DFT results

[DFT (r2SCAN)] Gd3Ni13B2 in P6/mmm, 155Gd Mössbauer effect: site-averaged isomer shift δIS (rel. to SmPd3 source) = 0.22 mm/s